Computed values

compound & symmetry & case & method & result \\
\hline
Y6Al2C & Fm-3m & on the lattice of Y6Al2O & r²SCAN & density of states within about 0.2 eV of the Fermi level 0.631 states/eV per atom \\
ZrNiCuIn & F-43m & - & r²SCAN & density of states within about 0.2 eV of the Fermi level 0.411 states/eV per atom; mean Fermi velocity 4.108 10⁵ m/s \\
TaCuGeSi & P4/nmm & in the HfCuGeSi lattice & r2SCAN+SOC & density of states within about 0.2 eV of the Fermi level 0.228 states/eV per atom \\
Ta2Hf5 & I4/mmm & - & r2SCAN-L & density of states within about 0.2 eV of the Fermi level 1.469 states/eV per atom \\
HfNb2TaN4 & P3m1 & - & PBEsol & density of states within about 0.2 eV of the Fermi level 0.188 states/eV per atom; shear modulus (Hill average) 202.3 GPa; Young's modulus (Hill average) 503.6 GPa; elastic constant C11 614.8 GPa; elastic constant C12 201.3 GPa; elastic constant C13 169.1 GPa \\
Zr3In & P63/mmc & in the Ti3In lattice & PBEsol & density of states within about 0.2 eV of the Fermi level 0.769 states/eV per atom \\
NbZn2Ga & P4/mmm & uniaxial [100] strain of -0.75% & HSE06 & density of states within about 0.2 eV of the Fermi level 0.180 states/eV per atom; mean Fermi velocity 8.628 10⁵ m/s; energy relative to the unstrained cell 0.518 meV/atom; uniaxial stress, positive in tension -1.514 GPa \\
NbAu2 & P6/mmm & at 12 GPa & optB88-vdW & density of states within about 0.2 eV of the Fermi level 0.304 states/eV per atom; mean Fermi velocity 6.391 10⁵ m/s \\
ThCr2Si2-type SrCo2Si2 & - & +1% (001) biaxial strain, out-of-plane dimension fixed & r²SCAN & density of states within about 0.2 eV of the Fermi level 0.393 states/eV per atom; energy relative to the unstrained cell 2.970 meV/atom; mean in-plane stress, positive in tension 2.728 GPa \\
HfRuCoAl & F-43m & - & PBEsol & density of states within about 0.2 eV of the Fermi level 0.111 states/eV per atom; shear modulus (Hill average) 108.0 GPa; Young's modulus (Hill average) 275.3 GPa; elastic constant C11 357.1 GPa; elastic constant C12 126.9 GPa; elastic constant C44 103.5 GPa \\
TiNbW2N4 & Amm2 & - & r2SCAN+SOC & density of states within about 0.2 eV of the Fermi level 0.252 states/eV per atom \\
IrAgCu2 & P4/mmm & pressurized to 5 GPa & HSE06 & density of states within about 0.2 eV of the Fermi level 0.582 states/eV per atom; mean Fermi velocity 5.151 10⁵ m/s \\
Sr2Au3Ge & R-3m & - & PBEsol+SOC & density of states within about 0.2 eV of the Fermi level 0.400 states/eV per atom \\
TiPdCuAu & I-4m2 & - & LDA & density of states within about 0.2 eV of the Fermi level 0.964 states/eV per atom; mean Fermi velocity 1.873 10⁵ m/s; spin polarisation near the Fermi level 10.21 %; largest spin moment on one atom 0.173 μB \\
NbVMo2 & F-43m & - & mBEEF & density of states within about 0.2 eV of the Fermi level 0.689 states/eV per atom; mean Fermi velocity 6.639 10⁵ m/s \\
Ag3Sb & Pmmn & - & r2SCAN-L & density of states within about 0.2 eV of the Fermi level 0.206 states/eV per atom \\